Computed values

* LaNi4Zn8 in I4/mmm, (100) surface: RPBE adsorption energy of atomic hydrogen at the GGA-RPBE level -0.26 eV, adsorption energy of atomic sulfur at the GGA-RPBE level -2.27 eV, hydrogen adsorption energy minus sulfur adsorption energy calculated with the RPBE functional 2.00 eV
* PtAl₁₅W₈O₄₈ in C2: HSE volume 9 Å³/atom
* YPt₂Al₂(0 0 1) surface in P4/nmm, sites: 2: the study of adsorption in the RPA (on RPBE's orbitals and structures) E_top − E_other for CO (RPA, most favorable other site) 0.26 eV
* BaSr₂(AsO₄)₂ in R-3m: HSE volume 15 Å³/atom
* Zr₃BiTe in P4/nmm: r2SCAN+rVV10 highest magnetic moment on any atom 0.53 μ_B, magnetic polarization J 0.00 T, abs((N_↑ − N_↓)/(N_↑ + N_↓)) at EF 0.00 %, magnetic energy difference ΔE = E_other − EFM (lowest-energy other order) -14 meV per magnetic atom
* ZrFeCo in Imma: r2SCAN, from the Fermi surface directionally averaged Drude plasma energy 3.49 eV
* HfMn₃ in P3m1: r²SCAN highest magnetic moment on any atom 3.97 μ_B, magnetic polarization J 0.00 T, abs((N_↑ − N_↓)/(N_↑ + N_↓)) at EF 0.00 %, magnetic energy difference ΔE = E_other − EFM (lowest-energy other order) -219 meV per magnetic atom
* Zn₂SiTe₄ in I-42m: G0W0 from r2SCAN theoretical Eg^G₀W₀ 2.33 eV
* ZnBeTe₂ in I-42d: r2SCAN+rVV10 weighted surface energy of the Wulff shape 0.502 J/m², area fraction of the dominant facet family in the Wulff shape 66 %, flatness of the equilibrium crystal shape 1, elongation of the crystal's equilibrium form 1, Wulff shape sphericity Ψ 0.90, formation energy at a particle size of 5 nm -0.387 eV/atom
* Ti₂AlO(10-10) surface in P6₃/mmc, slab: large: RPBE adsorption energy of atomic fluorine at the GGA-RPBE level -1.675 eV
* Ta₇Ru₆B₈ in P6/m: r2SCAN+rVV10 bulk modulus B 316 GPa
* PdSnSe₂ in Pmn2₁, face: (1 0 1): r²SCAN (remark: on (101)) zero-charge potential computed with the r²SCAN functional 0.24 V, double-layer capacitance (r2SCAN) 13.0 μF/cm²
* Cu₂VO₃(PO₄) in Cc: r2SCAN+U+rVV10 shear modulus G 37 GPa, modulus of elasticity 93 GPa
* Ba₇VW₈O₃₂ in P1: r²SCAN (remark: the magnetic order is undecided) total magnetic moment per atom 0.1 μ_B/atom
* Tl₂Te₃O₇ in P-1: the study of doping limits (r2SCAN, against HSE06's band edges) EC − EF at the n-type doping limit 1.12 eV
* BaMg₉Rh₂ in I4₁/amd: r²SCAN surface energy for the energetically favored orientation and termination 0.50 J/m², electron work function for the energetically most favorable surface orientation and termination 2.13 eV